Calculated properties

| crystal | space group | method | density of states within about 0.2 eV of the Fermi level [states/eV per atom] |
|---|---|---|---|
| NRhZr$_3$ | Cmcm | HSE06 hybrid DFT | 0.344 |